First-principles data

GaBr3 [P21/c, no. 14] / HSE / theoretical VBM–CBM gap 4.5 eV
Sc6FeAg2 [Amm2, no. 38] / r²SCAN / theoretical VBM–CBM gap 0.0 eV